DFT (PBE) predicts that monoclinic AgCrP2Se6 (C2) has a volume of 27.1 Å³/atom. HSE06 hybrid DFT gives monoclinic Ge2Li2Se5 (C2) a theoretical least direct gap of 2.51 eV. r2SCAN+U gives tetragonal Cl6CoCuTl2 (I4/m) an energy of formation of -1.00 eV/atom. r2SCAN meta-GGA predicts that orthorhombic Ar2K2PtS2 (Cmmm) has an energy of formation of -0.60 eV/atom. r2SCAN meta-GGA predicts that tetragonal EuLiOSe (P4/nmm) (remark: the magnetic order is undecided) has a largest atomic moment of 6.04 μB, a magnetisation of 0.99 T, a size of the spin polarisation at Fermi level of 89 % and a lead of parallel spins over the best other order of 3 meV per magnetic atom. DFT (PBE) predicts that hexagonal PtSnTm (P-62m) has a density of 12.46 g/cm³ and a states at Fermi level of 0.33 per eV per atom. DFT (PBE) predicts that TiNiSi (F-43m) (no spin) has a density of 5.15 g/cm³ and a cohesive energy of 5.63 eV/atom. HSE06+D3 gives orthorhombic BiCs (P212121) a theoretical least direct gap of 0.86 eV, a density of 6.25 g/cm³ and an energy above competing phases of 16 meV/atom. r2SCAN meta-GGA gives hexagonal Bi2Ni2SbTl (P63/mmc) (no spin) a shear modulus of 20 GPa and a Young's modulus of 55 GPa. r2SCAN meta-GGA gives orthorhombic CeMoSi (Pmmn) a largest atomic moment of 1.02 μB, a magnetisation of 0.26 T, a size of the spin polarisation at Fermi level of 49 % and a lead of parallel spins over the best other order of 10 meV per magnetic atom. r2SCAN meta-GGA gives triclinic Ag3HgO4V (P1) an energy of formation of -1.18 eV/atom. r2SCAN0 predicts that tetragonal potassium borofluoride (KBF4) (I41/a) has a net moment of 0.00 μB/atom. r2SCAN+U predicts that Rb2NiPtF6 (I4/mmm) has a volume of 16.2 Å³/atom. r2SCAN meta-GGA predicts that ThNiAl2 (Cmcm) has a density of 7.55 g/cm³, an energy above competing phases of 37 meV/atom, a cohesive energy of 5.02 eV/atom and a states at Fermi level of 0.47 per eV per atom. r2SCAN+rVV10 gives monoclinic Br7CuLiNb (C2/m) a net moment of 0.00 μB/atom. optB86b-vdW predicts that tetragonal Br8SnThZn (I-4) has an energy of formation of -1.21 eV/atom. r2SCAN+rVV10 gives monoclinic BrHg2NaO2 (C2/c) a bulk modulus of 40 GPa. r2SCAN+rVV10 predicts that hexagonal CsMnSb (P63/mmc) has a density of 4.51 g/cm³, an energy above competing phases of 188 meV/atom and a cohesive energy of 2.70 eV/atom. DFT (PBE) predicts that ThIrAl (Pnma) has a density of 12.01 g/cm³, an energy above competing phases of 18 meV/atom, a cohesive energy of 6.62 eV/atom and a states at Fermi level of 0.58 per eV per atom. r2SCAN+rVV10 gives monoclinic CsTe2V (C2/c) a volume of 39.2 Å³/atom. r2SCAN meta-GGA predicts that orthorhombic Fe11Li2N4Pd3 (Pmmm) has a largest atomic moment of 3.04 μB, a magnetisation of 1.64 T, a size of the spin polarisation at Fermi level of 61 % and a lead of parallel spins over the best other order of 44.5 meV per magnetic atom. DFT (PBE) gives hexagonal HfN2Ta (P63/mmc) a density of 14.35 g/cm³, an energy above competing phases of 121 meV/atom, a cohesive energy of 7.55 eV/atom and a states at Fermi level of 0.46 per eV per atom. HSEsol predicts that cubic Li3NaSe4Ti (P-43m) has a theoretical least direct gap of 3.44 eV, a density of 2.96 g/cm³ and an energy above competing phases of 33 meV/atom. DFT (PBE) predicts that Fe3Rh (Fm-3m) has a largest atomic moment of 2.91 μB, a magnetisation of 2.12 T, a size of the spin polarisation at Fermi level of 26 % and a lead of parallel spins over the best other order of 107 meV per magnetic atom. In experiments on Fe0.75Rh0.25 (alloy), the saturation moment per atom is 2.39 μB (0 K).